Compound & Space group & Functional & Remark & Result & experiment \\
\hline
Fe$_5$Ga$_2$Sn & I4/mmm, #139 & MACE-MPA-0 (machine-learned potential) & doubtful: it relaxed to a cell whose proportions differ from the given one's by over 8% & C44 88.64 GPa; ν (Hill average) 0.380; polycrystalline longitudinal elastic wave velocity v$_l$ 4.702 km s⁻¹; transverse wave speed c$_T$ in a polycrystalline solid 2.066 km s⁻¹; Debye temperature from elastic constants 293.5 K & - \\
In$_2$Al$_5$P$_5$Sb$_2$ & R3m, #160 & MACE-MPA-0 (machine-learned potential) & - & C44 27.89 GPa; ν (Hill average) 0.315; empirically estimated Vickers hardness 4.672 GPa; polycrystalline longitudinal elastic wave velocity v$_l$ 5.587 km s⁻¹; transverse wave speed c$_T$ in a polycrystalline solid 2.906 km s⁻¹; Debye temperature from elastic constants 332.5 K & - \\
Ta$_2$MoRe & Fm-3m, #225 & DFT (r2SCAN) & - & C44 105.1 GPa; transverse wave speed c$_T$ in a polycrystalline solid 2.743 km s⁻¹; Debye temperature from elastic constants 359.0 K & - \\
Ti$_3$MoNi$_4$ & R-3m, #166 & MACE-MPA-0 (machine-learned potential) & - & C44 37.00 GPa; ν (Hill average) 0.408; polycrystalline longitudinal elastic wave velocity v$_l$ 5.289 km s⁻¹; transverse wave speed c$_T$ in a polycrystalline solid 2.086 km s⁻¹; Debye temperature from elastic constants 295.7 K & - \\
Re$_3$Pt$_{12}$Cu & P4/mmm, #123 & SevenNet-0 (machine-learned potential) & - & C44 61.58 GPa; ν (Hill average) 0.417; polycrystalline longitudinal elastic wave velocity v$_l$ 4.022 km s⁻¹; transverse wave speed c$_T$ in a polycrystalline solid 1.515 km s⁻¹; Debye temperature from elastic constants 206.7 K & - \\
Sn4C2AsSe & P-6m2 & MACE-MPA-0 (machine-learned potential) & - & C44 34.16 GPa; ν (Hill average) 0.356; polycrystalline longitudinal elastic wave velocity v$_l$ 4.276 km s⁻¹; transverse wave speed c$_T$ in a polycrystalline solid 2.023 km s⁻¹; Debye temperature from elastic constants 256.8 K & - \\
Zr3Fe2Au & P4/mmm & PET-OMat-S (machine-learned potential) & - & C44 33.26 GPa; ν (Hill average) 0.370; polycrystalline longitudinal elastic wave velocity v$_l$ 4.422 km s⁻¹; transverse wave speed c$_T$ in a polycrystalline solid 2.009 km s⁻¹; Debye temperature from elastic constants 260.3 K & - \\
Au$_3$Mg & I4/mmm, #139 & EAM (force field) & - & C44 37.05 GPa; ν (Hill average) 0.425; polycrystalline longitudinal elastic wave velocity v$_l$ 3.313 km s⁻¹; transverse wave speed c$_T$ in a polycrystalline solid 1.193 km s⁻¹; Debye temperature from elastic constants 155.1 K & - \\
MgLa$_2$ & I4/mmm, #139 & SevenNet-0 (machine-learned potential) & doubtful: it relaxed to a cell whose proportions differ from the given one's by over 8% & C44 8.64 GPa; ν (Hill average) 0.425; polycrystalline longitudinal elastic wave velocity v$_l$ 2.801 km s⁻¹; transverse wave speed c$_T$ in a polycrystalline solid 1.011 km s⁻¹; Debye temperature from elastic constants 106.2 K & - \\
Mg$_6$SnSSe$_6$ & R3m, #160 & SevenNet-0 (machine-learned potential) & - & C44 30.78 GPa; ν (Hill average) 0.292; polycrystalline longitudinal elastic wave velocity v$_l$ 4.885 km s⁻¹; transverse wave speed c$_T$ in a polycrystalline solid 2.647 km s⁻¹; Debye temperature from elastic constants 316.4 K & - \\
Os$_4$IrCoSi$_2$ & P-4m2, #115 & PET-OMat-S (machine-learned potential) & - & C44 109.7 GPa; ν (Hill average) 0.352; polycrystalline longitudinal elastic wave velocity v$_l$ 5.089 km s⁻¹; transverse wave speed c$_T$ in a polycrystalline solid 2.429 km s⁻¹; Debye temperature from elastic constants 342.0 K & - \\
In$_5$Ga$_2$P$_6$As & R3m, #160 & SevenNet-l3i5 (machine-learned potential) & - & C44 32.63 GPa; ν (Hill average) 0.255; empirically estimated Vickers hardness 5.325 GPa; polycrystalline longitudinal elastic wave velocity v$_l$ 4.838 km s⁻¹; transverse wave speed c$_T$ in a polycrystalline solid 2.776 km s⁻¹; Debye temperature from elastic constants 312.9 K & - \\
Ti$_4$FeC$_2$N$_3$ & R3m, #160 & PET-OMat-S (machine-learned potential) & - & C44 173.1 GPa; ν (Hill average) 0.237; polycrystalline longitudinal elastic wave velocity v$_l$ 9.499 km s⁻¹; transverse wave speed c$_T$ in a polycrystalline solid 5.578 km s⁻¹; Debye temperature from elastic constants 871.9 K & - \\
HgMn$_3$Se$_3$Te & P3m1, #156 & DFT (PBEsol) & not the ground state & C44 11.47 GPa; largest local magnetic moment (spin contribution) 4.404 μB; ν (Hill average) 0.384; polycrystalline longitudinal elastic wave velocity v$_l$ 3.336 km s⁻¹; transverse wave speed c$_T$ in a polycrystalline solid 1.448 km s⁻¹; Debye temperature from elastic constants 162.7 K & - \\
powellite (calcium molybdenum oxide) & - & PET-MAD-S 1.6 (machine-learned potential) & - & C44 36.33 GPa; ν (Hill average) 0.298; polycrystalline longitudinal elastic wave velocity v$_l$ 5.659 km s⁻¹; transverse wave speed c$_T$ in a polycrystalline solid 3.035 km s⁻¹; Debye temperature from elastic constants 429.3 K & C44 36.9 GPa (tetragonal 4/m, single crystal), Poisson's ratio 0.29, longitudinal speed of sound 5.634 km/s (293 K, Hill average from single-crystal elastic constants), transverse speed of sound 3.066 km/s (tetragonal, single crystal, 298 K, Hill average of single-crystal constants, adiabatic, ultrasonic pulse), Debye temperature 432.8 K (298 K, from elastic constants, Hill average from single-crystal elastic constants, ultrasonic pulse) \\
PdAgZnCd & F-43m, #216 & DFT (r2SCAN) & - & C44 45.37 GPa; ν (Hill average) 0.430 & - \\
CrPt$_4$RhP & P4/mmm, #123 & PET-OMat-S (machine-learned potential) & - & C44 69.29 GPa; ν (Hill average) 0.329; polycrystalline longitudinal elastic wave velocity v$_l$ 4.376 km s⁻¹; transverse wave speed c$_T$ in a polycrystalline solid 2.211 km s⁻¹; Debye temperature from elastic constants 299.0 K & - \\
V$_2$Si & I4/mcm, #140 & MACE-MPA-0 (machine-learned potential) & - & C44 100.3 GPa; ν (Hill average) 0.307; polycrystalline longitudinal elastic wave velocity v$_l$ 7.198 km s⁻¹; transverse wave speed c$_T$ in a polycrystalline solid 3.796 km s⁻¹; Debye temperature from elastic constants 536.0 K & - \\
Pt$_4$PdNi$_5$ & P4/mmm, #123 & EAM (force field) & - & C44 86.58 GPa; ν (Hill average) 0.372; polycrystalline longitudinal elastic wave velocity v$_l$ 4.227 km s⁻¹; transverse wave speed c$_T$ in a polycrystalline solid 1.910 km s⁻¹; Debye temperature from elastic constants 274.9 K & - \\
RbTlZn$_2$As$_2$ & P-3m1, #164 & PET-OMat-S (machine-learned potential) & - & C44 14.27 GPa; ν (Hill average) 0.221; polycrystalline longitudinal elastic wave velocity v$_l$ 3.348 km s⁻¹; transverse wave speed c$_T$ in a polycrystalline solid 2.004 km s⁻¹; Debye temperature from elastic constants 217.4 K & - \\
MgCdSe2 & P4/mmm & MACE-MPA-0 (machine-learned potential) & - & C44 29.18 GPa; ν (Hill average) 0.281; polycrystalline longitudinal elastic wave velocity v$_l$ 4.389 km s⁻¹; transverse wave speed c$_T$ in a polycrystalline solid 2.422 km s⁻¹; Debye temperature from elastic constants 284.9 K & - \\
Ti$_2$MoPd & P4/mmm, #123 & DFT (PBEsol) & - & C44 40.05 GPa; ν (Hill average) 0.367; polycrystalline longitudinal elastic wave velocity v$_l$ 5.535 km s⁻¹; transverse wave speed c$_T$ in a polycrystalline solid 2.537 km s⁻¹; Debye temperature from elastic constants 343.2 K & - \\
Hg2Be4Se3Te3 & P3m1 & PET-OMat-S (machine-learned potential) & - & C44 22.70 GPa; ν (Hill average) 0.295; polycrystalline longitudinal elastic wave velocity v$_l$ 3.690 km s⁻¹; transverse wave speed c$_T$ in a polycrystalline solid 1.989 km s⁻¹; Debye temperature from elastic constants 229.1 K & - \\
LaScAl$_2$O$_6$ & P-3m1, #164 & MACE-MPA-0 (machine-learned potential) & - & C44 121.3 GPa; ν (Hill average) 0.319; polycrystalline longitudinal elastic wave velocity v$_l$ 7.183 km s⁻¹; transverse wave speed c$_T$ in a polycrystalline solid 3.706 km s⁻¹; Debye temperature from elastic constants 539.5 K & - \\